r²SCAN run on amorphous In-Ga-Zn oxide (In:Ga:Zn = 3:1:1), In atom (bonded to 4 O and 1 H; to 5 O without the defect; 2.02 Å from the defect) at an O vacancy holding two H (charge +2; as one H on metal and a hydroxyl; the missing O was bonded to 2 In and 1 Ga; nearest metals Ga at 1.7 Å, In at 2.3 Å, In at 2.9 Å, In at 3.3 Å and Zn at 3.4 Å) (remark: such values missed their lab check, which had only other elements; a learned potential made the glass; includes a lasting rearrangement of the glass) finished: quadrupole coupling constant C_Q of ¹¹⁵In = -314 MHz, quadrupolar asymmetry parameter η_Q = 0.72
r²SCAN run on Ga vacancy near the interface between HfO₂ and GaN(0001), 6.1 Å into GaN from interface 1, Ga-face GaN (0001) / HfO₂, 4-fold N coordination (remark: one site in one model; a broken-symmetry spin state; the same calculation in HSE06 missed its lab check) finished: effective U for charge state 0 = 0.78 eV
transition-state theory on r2SCAN+rVV10 run on H/Ge(001)-(2×1), H-covered everywhere but the reaction site, reaction SiHCl3(g) → SiHCl2* + Cl* (dissociative adsorption; SiHCl2 goes to the Ge atom and Cl to the B atom) at the two atoms of one dimer (bare Ge and bare B), 2.56 nm² surface cell (remark: this method missed its lab check on barriers) finished: log10 of the reaction rate per free site in s⁻¹ from the gas at 1 Torr and 300 °C = -0.5, log10 of the reaction rate per free site in s⁻¹ from the gas at 1 Torr and 400 °C = -0.3, log10 of the reaction rate per free site in s⁻¹ from the gas at 1 Torr and 500 °C = -0.1, common logarithm of the rate constant in s⁻¹ for the adsorbed reactant to cross the barrier at 300 °C = 7.6, common logarithm of the rate constant in s⁻¹ for the adsorbed reactant to cross the barrier at 400 °C = 8.2, common logarithm of the rate constant in s⁻¹ for the adsorbed reactant to cross the barrier at 500 °C = 8.6
ωB97M-V/SMD//B3LYP-D4 run on F⁻-induced Ge-Ge bond breaking in Ge(GeH₃)(OH)₂-GeH₃ (a germanium cluster model) in water, 1 M etchant, no further explicit water, associative path (remark: this method missed its lab check; with so few waters the barrier may be far off; ωB97M-V's barriers for Ge and SiGe are far above those from measured etch rates) finished: Gibbs free energy barrier at 25 °C (largest rise from the reactants or any preceding minimum) = 71.8 kJ mol⁻¹, base-10 logarithm of the per-bond Eyring rate in s⁻¹ at 25 °C and an etchant concentration of 1 mol L⁻¹ = 0.2, Eyring log(k_2/M⁻¹ s⁻¹) per bond at 25 °C and infinite dilution = 4.7